First-principles data

Crystal  Space group  Theory  Remark  ΔH_f [eV per atom]
Rh₃Zn₂  R-3m  optB86b-vdW  doubtful: it includes the strain energy of another functional's geometry  -0.08
Rb2Zn3Cd5P2As4  Fmm2  r2SCAN  -  -0.32